Compound  Space group  Theory  Result
La2PtAl  #38  r²SCAN  ρλ product along the least favorable axis 23.6 ×10⁻¹⁶ Ω m²; degree of transport spin polarisation -7 %
Ti5Nb2Rh  #42  r²SCAN  ρλ product along the least favorable axis 9.76 ×10⁻¹⁶ Ω m²